LiMnMoO4F [Cc] by DFT (r2SCAN) => E_form -2.35 eV/atom
CoFeO3 [R-3] by DFT (r2SCAN) => E_form -1.45 eV/atom